Simulation summary

reaction InCl(OH)2(g) + e⁻ → InCl(OH)⁻(g) + OH(g) by CCSD(T)//ωB97X-D3(BJ) (remark: not checked against measurements) => thermodynamic threshold (T = 0 K) 0.59 eV
gas-phase ion-pair formation e⁻ + GaMe2(iPr) → GaMe(iPr)⁺ + CH3⁻ + e⁻ by PBE0-D3(BJ)//ωB97X-D3(BJ) (remark: not checked against measurements) => thermodynamic threshold (T = 0 K) 8.92 eV
gas-phase DI process e⁻ + GaH2(OH2) → 2e⁻ + GaH2⁺ + H2O by CCSD(T)//ωB97X-D3(BJ) (remark: not checked against measurements) => thermodynamic threshold (T = 0 K) 7.37 eV
dissociative attachment of a free electron to an isolated VS molecule to form V⁻ and S by r2SCAN-D4//ωB97X-D3(BJ) (remark: not checked against measurements) => thermodynamic threshold (T = 0 K) 4.24 eV
gas-phase ion-pair formation e⁻ + acac → CH3C(O)CHCO⁻ + CH3⁺ + e⁻, parent molecule: the neutral radical of the acetylacetonato ligand by ωB97M-V//ωB97X-D3(BJ) (remark: not checked against measurements) => thermodynamic threshold (T = 0 K) 10.28 eV
the gas-phase dissociative electron attachment e⁻ + WCl(NH2) → WCl⁻ + NH2 by CCSD(T)//ωB97X-D3(BJ) (remark: not checked against measurements; a ground state's spin is unsure) => thermodynamic threshold (T = 0 K) 2.51 eV
gas-phase dissociative electron attachment e⁻ + MoO2(acac)2 → MoO2(acac) + acac⁻, acac: acetylacetonato by PBE0-D3(BJ)//ωB97X-D3(BJ) (remark: not checked against measurements) => thermodynamic threshold (T = 0 K) 0.37 eV
the gas-phase dissociative ionization e⁻ + CH3C≡CH → C2H⁺ + CH3 + 2 e⁻, parent molecule: propyne by B2GP-PLYP-D3(BJ)//ωB97X-D3(BJ) (remark: this method's mean absolute error is over its lab check's limit) => thermodynamic threshold (T = 0 K) 16.97 eV
the gas-phase dissociative electron attachment e⁻ + InO2 → InO⁻ + O by B2GP-PLYP-D3(BJ)//ωB97X-D3(BJ) (remark: not checked against measurements) => thermodynamic threshold (T = 0 K) -0.04 eV
gas-phase dissociative electron attachment e⁻ + Ge(OH)(hfac) → Ge(hfac)⁻ + OH, hfac: hexafluoroacetylacetonato by r2SCAN-D4//ωB97X-D3(BJ) (remark: not checked against measurements; a ground state's spin is unsure) => thermodynamic threshold (T = 0 K) 2.00 eV
H⁻ + HfH2Cl⁺ ion-pair channel of gas-phase HfH3Cl under electron impact by ωB97M-V//ωB97X-D3(BJ) (remark: not checked against measurements) => thermodynamic threshold (T = 0 K) 10.01 eV
gas-phase dissociative electron attachment e⁻ + GeF(dmamp) → GeF + dmamp⁻, dmamp: 1-dimethylamino-2-methyl-2-propoxo by B2GP-PLYP-D3(BJ)//ωB97X-D3(BJ) (remark: not checked against measurements) => thermodynamic threshold (T = 0 K) 2.92 eV
the gas-phase dissociative electron attachment e⁻ + SbH2(OEt) → SbH2 + OEt⁻ by r2SCAN-D4//ωB97X-D3(BJ) (remark: not checked against measurements) => thermodynamic threshold (T = 0 K) 1.00 eV
gas-phase dissociative electron attachment e⁻ + SiMe2(OH) → SiMe(OH)⁻ + CH3 by ωB97M-V//ωB97X-D3(BJ) (remark: not checked against measurements) => thermodynamic threshold (T = 0 K) 2.18 eV
gas-phase dissociative ionization e⁻ + ScCp2 → ScCp⁺ + Cp + 2 e⁻ by PBE0-D3(BJ)//ωB97X-D3(BJ) (remark: not checked against measurements) => thermodynamic threshold (T = 0 K) 9.86 eV
EI fragmentation CF3CH2I + e⁻ → [CH2I]⁺ + CF3 + 2e⁻ (gas phase), parent molecule: 1,1,1-trifluoro-2-iodoethane by r2SCAN-D4//ωB97X-D3(BJ) => thermodynamic threshold (T = 0 K) 12.27 eV